r2SCAN+U run on Ag3FeCl2F6 [C2/m] finished: formation energy from the elements = -1.50 eV atom⁻¹
DFT (r2SCAN) run on CeAu2In4 [Pnma] finished: formation energy from the elements = -0.53 eV atom⁻¹
r2SCAN+rVV10 run on NaRuOBr4 [C2/m] finished: formation energy from the elements = -0.85 eV atom⁻¹
DFT (r2SCAN) run on Ni3Ga [I4/mmm] finished: formation energy from the elements = -0.25 eV atom⁻¹
DFT (r2SCAN) run on LaPdAu2Zn2 [Cmmm] finished: formation energy from the elements = -0.61 eV atom⁻¹
DFT (r2SCAN) run on Sr8Au2P [P-1] finished: formation energy from the elements = -0.54 eV atom⁻¹
r2SCAN+rVV10 run on C24H32FeN2O10 [P-1] finished: formation energy from the elements = -0.41 eV atom⁻¹
r2SCAN+rVV10 run on C2H6N2O [P212121] finished: formation energy from the elements = -0.25 eV atom⁻¹
DFT (r2SCAN) run on Y2PtCu [Pmc21] finished: formation energy from the elements = -0.83 eV atom⁻¹
r2SCAN+rVV10 run on YInBi [I4/mmm] finished: formation energy from the elements = -0.64 eV atom⁻¹
DFT (r2SCAN) run on Fe3Ni12Cu [P4/mmm] finished: formation energy from the elements = -0.09 eV atom⁻¹
r2SCAN+rVV10 run on C10H12Se4 [P21/c] finished: formation energy from the elements = 0.18 eV atom⁻¹
DFT (r2SCAN) run on Ta4CS5 [C2/m] finished: formation energy from the elements = -1.10 eV atom⁻¹
r2SCAN+rVV10 run on K2Pa2NpSe6 [C2/m] finished: formation energy from the elements = -1.65 eV atom⁻¹
DFT (r2SCAN) run on HfCu4Al [F-43m] finished: formation energy from the elements = -0.20 eV atom⁻¹
DFT (r2SCAN) run on AgNbF6 [P42/mcm] finished: formation energy from the elements = -2.86 eV atom⁻¹